Simulation summary

Nb_Hf in the TiN(001)/m-HfO2(010)/TiN(001) stack, 3.1 angstrom from the electrode's outer atomic plane at interface no. 1, inside monoclinic HfO2, bonding partners 7 O, 9.4×10¹³ per square centimetre | LAK (remark: one site in one model; includes another atom's leaving its site; includes a wider rearrangement of the stack; not checked against measurements) | formation energy at the electrode's Fermi level (against bcc Nb and hcp Hf): 2.72 eV